Calculated properties

ScPtAl2 (Cmcm)
functional: DFT-r2SCAN
ρλ figure of merit along the worst transport axis: 28.6 ×10⁻¹⁶ Ω m²